Simulation summary

PET-OMat-S (machine-learned potential) run on CaHfAg2Sb4 (space group P4mm), neutral Ca interstitial, 32-atom cell, from the pure elements finished: energy of formation = 0.80 eV
MS-B86bl run on niobium nitride Nb4N5 (space group I4/m), C dopant on a N site (C_N) (5-fold site), 1 out of 20 finished: density of electronic states g(E) within roughly 0.4 eV on either side of the Fermi level = 0.224 states/eV per atom
rVV10 run on hexagonal UPt3, (0001) surface, 5.0 Å thick film finished: density of electronic states g(E) within roughly 0.2 eV on either side of the Fermi level = 1.420 states/eV per atom, degree of spin polarisation around E_F = 73.22 %, maximum spin magnetic moment on a single atom = 1.711 μB
PET-OMat-S (machine-learned potential) run on intermetallic Ca2Ag5Zn5 (space group Pmmm), neutral Ca antisite on the Ag site (Ca_Ag) (next to 5 Ag, 3 Ca and 4 Zn), 24-atom supercell, referenced to the pure elements finished: energy of formation = 0.76 eV
HSE06 run on sodium thallium oxide NaTlO2 (space group I4_1/amd), (101) surface, 12.8 Å thick film finished: average nearest-neighbour interatomic distance = 2.159 Å, slab thickness between the outermost nuclei = 11.67 Å, minimum nearest-neighbour distance = 2.035 Å
r²SCAN run on MgScGa (space group P-62m), (10-10) surface, 12.0 Å film finished: average nearest-neighbour interatomic distance = 2.745 Å, slab thickness between the outermost nuclei = 10.76 Å, minimum nearest-neighbour distance = 2.652 Å
v2-sregTM run on ordered Zn0.5Hg0.5GePAs (space group P1) finished: theoretical E_gap = 0.55 eV
r²SCAN run on HMnNiO3 (space group Cmc21), neutral Mn vacancy, 24-atom cell finished: average displacement of first-nearest-neighbor atoms away from the defect site = 0.135 Å, largest displacement magnitude among host-lattice atoms = 0.326 Å
r2SCAN+rVV10 run on Ag3Cu2 (space group R-3m) finished: density of electronic states g(E) within roughly 0.4 eV on either side of the Fermi level = 0.279 states/eV per atom
GGA-PBEsol run on Nb6NiCu (space group I4/mmm), (100) surface, 11.6 Å film finished: workfunction = 4.47 eV
PBEsol+DMFT run on WVS3Se (space group Imm2) finished: largest long-lived d-shell local moment in the paramagnetic state = 0.502 μB, largest instantaneous d-electron local moment = 1.832 μB
r²SCAN run on ordered Mg0.125Zn0.875S0.875Se0.125 (space group P3m1), N dopant on a S site (N_S) (site 6 of 7), 1 out of 21 finished: a = 3.824 Å, c-axis lattice parameter = 25.16 Å, average distance from the dopant site to its 4 nearest neighbors = 1.975 Å, ΔV/V (per-atom volumes) = -2.015 %
r²SCAN run on CdHg3ZnSe5 (space group Imm2), Cl substituting for Se (site 4 of 5), 1 in 15 finished: a = 4.293 Å, b lattice parameter = 4.282 Å, c-axis lattice parameter = 30.89 Å, average distance from the dopant site to its 4 nearest neighbors = 2.914 Å, ΔV/V (per-atom volumes) = 1.690 %
r2SCAN+SOC run on intermetallic LaRhPdGa2 (space group P4/nmm) finished: density of electronic states g(E) within roughly 0.2 eV on either side of the Fermi level = 0.503 states/eV per atom
PET-OMAD-S (machine-learned potential) run on calcium hafnium sulfide Ca6HfS8 (space group Fm-3m) finished: G_VRH = 32.29 GPa, E_Hill = 81.06 GPa, elastic tensor component C11 = 114.4 GPa, elastic tensor component C12 = 25.61 GPa, elastic tensor component C44 = 26.03 GPa, Voigt-Reuss-Hill Poisson ratio ν_VRH = 0.255
LDA run on SrCaMgP2, (110) film, about 8 Å thick (on the ordered crystal's own axes), with Hg for the outermost Ca finished: electron affinity χ = 3.32 eV
GGA-PBEsol run on potassium scandium sulfide KScS2 (space group R-3m), (11-20) surface, 9.5 Å thick film finished: γ_surf = 0.66 J m-2
r²SCAN run on HfNbInC (space group P-3m1), (11-20) surface, 4.8 Å film finished: average nearest-neighbour interatomic distance = 2.341 Å, slab thickness between the outermost nuclei = 3.222 Å, minimum nearest-neighbour distance = 2.088 Å
AM05 run on intermetallic MgSn3 (space group I4/mmm), In dopant on a Sn site (In_Sn) (site 2 of 2), 1 out of 24 (remark: doubtful: it includes the strain energy of another functional's geometry) finished: substitution energy = -0.06 eV
r²SCAN run on intermetallic Ti2Pt3 (space group Cmcm), (010) surface, 7.1 Å thick film finished: density of electronic states g(E) within roughly 0.2 eV on either side of the Fermi level = 0.606 states/eV per atom
HSE06 run on indium gallium aluminum arsenide InGa4AlAs6 (space group Pm), neutral In vacancy (V_In), 48-atom supercell finished: theoretical largest E_g near the Fermi energy = 0.782 eV, theoretical HOMO-LUMO energy gap ΔE_HL = 0.000 eV
r²SCAN run on intermetallic PdGa3Sn (space group P2_1/m), (010) surface, 7.8 Å thick film finished: γ_surf = 0.69 J m-2
HSE06 run on ScCuSnSe2Te (space group Cmcm), (110) surface, 11.3 Å film (remark: doubtful: it includes the strain energy of another functional's geometry) finished: γ_surf = 0.29 J m-2
r²SCAN run on intermetallic MgYAgCu (space group F-43m), neutral Mg vacancy (V_Mg), 32-atom supercell finished: average displacement of first-nearest-neighbor atoms away from the defect site = 0.102 Å, largest displacement magnitude among host-lattice atoms = 0.129 Å